| compound | space group | functional | result |
|---|---|---|---|
| tetragonal TaCuGe$_{2}$ | #129 | r2SCAN | imaginary part of the interband dielectric function at 0.5 eV 35; imaginary part of the interband dielectric function at 0.75 eV 41; imaginary part of the interband dielectric function at 1 eV 26; imaginary part of the interband dielectric function at 1.25 eV 21; imaginary part of the interband dielectric function at 1.5 eV 29; imaginary part of the interband dielectric function at 2 eV 29 |
| rhombohedral V$_{2}$SnC | #166 | r2SCAN | average partial charge on vanadium by Bader partitioning 1.22 e; average partial charge on tin by Bader partitioning -0.57 e; average partial charge on carbon by Bader partitioning -1.88 e |